At the r2SCAN0 level, NiAs-type barium monoxide shows a mean atomic volume of 20.3 Å^3/atom.
At the r2SCAN level, Ba2Ca13In3Pt6 (C2/m) shows a mean atomic volume of 29.2 Å^3/atom.
At the PBEsol level, NO27STa7Zn8 (Pm) shows a mean atomic volume of 13.1 Å^3/atom.
According to r2SCAN, Au11C16PtTa3Ti17 (P-3m1) has a mean atomic volume of 12.8 Å^3/atom.
According to r2SCAN, Br12CrZr6 (R-3) has a mean atomic volume of 29.2 Å^3/atom.
At the r2SCAN level, NiRh2Ti (P4/mmm) shows a mean atomic volume of 13.1 Å^3/atom.
According to r2SCAN, BNTi2 (P6_3/mmc) has a mean atomic volume of 10.2 Å^3/atom.
At the HSE06 level, Ba2HfO6Sn (Fm-3m) shows a mean atomic volume of 14.2 Å^3/atom.
At the r2SCAN level, MnTaTe (F-43m) shows a mean atomic volume of 17.5 Å^3/atom.
At the r2SCAN+U level, Ce9Cu2O20 (I4_1/a) shows a mean atomic volume of 13.1 Å^3/atom.
At the r2SCAN level, CuSnZr (P6_3/mmc) shows a mean atomic volume of 18.6 Å^3/atom.
At the r2SCAN level, Ca2MnN3 (C2/c) shows a mean atomic volume of 13.4 Å^3/atom.
At the r2SCAN level, AcAs2Ni2 (P4/nmm) shows a mean atomic volume of 18.0 Å^3/atom.
According to r2SCAN, Ge5S4Se (C2/m) has a mean atomic volume of 20.2 Å^3/atom.
According to r2SCAN, CaN2 (I4/mmm) has a mean atomic volume of 12.8 Å^3/atom.
According to r2SCAN, Hf12O23 (C2) has a mean atomic volume of 11.3 Å^3/atom.
According to r2SCAN, Au2Co3Ta4 (I4/mmm) has a mean atomic volume of 15.5 Å^3/atom.
According to r2SCAN+rVV10, BaMgMo6S8 (P1) has a mean atomic volume of 19.3 Å^3/atom.
According to r2SCAN+rVV10, Cd2Cs2HgTe4 (Ibam) has a mean atomic volume of 38.0 Å^3/atom.
At the r2SCAN level, Mg7Na6Pt16 (Fm-3m) shows a mean atomic volume of 17.8 Å^3/atom.
At the r2SCAN+U level, LiMg7O24Ti8 (R3) shows a mean atomic volume of 10.3 Å^3/atom.
According to vdW-DF3-opt2, Ga(OH)2F (P-1) has a mean atomic volume of 8.5 Å^3/atom.
At the r2SCANh level, Cu8GaLa7O16 (P-1) shows a mean atomic volume of 17.0 Å^3/atom.
At the r2SCAN level, Be2GaN5Si2 (P2_1) shows a mean atomic volume of 8.9 Å^3/atom.
According to r2SCAN+rVV10, As6Ga6Hg2MgSe4Zn (Pm) has a mean atomic volume of 23.9 Å^3/atom.
According to r2SCAN+rVV10, Li2Mg22N7F25 (P4/mmm) has a mean atomic volume of 10.5 Å^3/atom.
According to r2SCAN+rVV10, Cr6CsGe5Te18 (P-3m1) has a mean atomic volume of 33.4 Å^3/atom.
According to r2SCAN, Ag32AuF39Li8 (P1) (spin-unpolarized) has a mean atomic volume of 12.9 Å^3/atom.
At the r2SCAN+rVV10 level, Na6Sb5Sc3Se15 (Cm) (spin-unpolarized) shows a mean atomic volume of 24.9 Å^3/atom.
At the r2SCAN+rVV10 level, I18Pb8Tb18Zn (P-3m1) shows a mean atomic volume of 35.1 Å^3/atom.
At the r2SCAN level, CoCuInNb (F-43m) shows a mean atomic volume of 14.8 Å^3/atom.
At the r2SCAN level, GaMn2Pt5 (Pbam) shows a mean atomic volume of 14.8 Å^3/atom.